At the SevenNet-0 (machine-learned potential) level, ordered NbW₀.₅Mo₀.₅ (#225) shows a polycrystalline shear modulus in the Voigt-Reuss-Hill approximation of 37.30 GPa, an E_VRH of 106.3 GPa, a c11 of 292.4 GPa, a c12 of 208.1 GPa, a c44 of 34.37 GPa and a Poisson's ratio (Voigt–Reuss–Hill average) of 0.425.
At the PET-OMAD-S (machine-learned potential) level, SrSnS₂ (#123) shows a c44 of 15.59 GPa, a Poisson's ratio (Voigt–Reuss–Hill average) of 0.273, a longitudinal acoustic velocity (polycrystalline average) of 4.454 km s⁻¹, a polycrystalline shear wave velocity of 2.487 km s⁻¹ and a Debye temperature (elastic) of 281.2 K.
According to mBEEF, HfAg₅ (#123) (+2% (001) biaxial strain) has a volume per atom of 18.1 Å³ per atom.
At the DFT-r2SCAN level, FeCo₂Mg₄ (#139) (remark: doubtful: it relaxed to a cell whose proportions differ from the given one's by over 8%) shows a polycrystalline shear wave velocity of 3.240 km s⁻¹ and a Debye temperature (elastic) of 414.8 K.
At the DFT-r2SCAN level, MgZnIn₂F₆ (#225) shows a minimum optical phonon frequency ω_min at the Γ point (imaginary modes negative) of 34.52 1/cm, an average high-frequency dielectric constant of 3.656, a zero-frequency electronic refractive index (directional average) of 1.912 and a n_e − n_o of 0.000.
At the TASK level, ScGaAl₂N₄ (#111) shows a calculated energy gap of 4.25 eV.
According to PET-OMAD-S (machine-learned potential), ordered SrMg₀.₅Zn₀.₅ (#99) has a minimum optical phonon frequency ω_min at the Γ point (imaginary modes negative) of 56.73 1/cm.
At the DFT-r2SCAN level, lead(IV) sulfide (#140) shows an enthalpy of formation of -0.43 eV per atom.
According to DFT-r2SCAN, Hf₂ZrNi (#123) has an enthalpy of formation of -0.19 eV per atom.
According to DFT (LDA), MgPd₅ (#65) (3 GPa) has a volume per atom of 14.1 Å³ per atom.
According to EAM (force field), Pt₂Fe₇ (#162) has a minimum optical phonon frequency ω_min at the Γ point (imaginary modes negative) of 67.94 1/cm.
According to HSE06+D3(BJ), ordered MoSe₁.₅Te₀.₅ (#187) has a K_0 of 67 GPa.